First-principles data

Q: What does DD-RSH-CAM give for Ta at the In position (Ta_In) in IGZO (ZnInGaO4) (R3m) (remark: a further charge may be stable)?
A: The highest stable charge is 2 e and the lowest stable charge is 0.00 e.